BC adsorbate on CoSi₂(111), Si-terminated | optB88-vdW//rev-vdW-DF2 (remark: the same calculation in rev-vdW-DF2 missed its lab check) | formation energy (against BH3(g), CH4(g) and H2(g)): 1.69 eV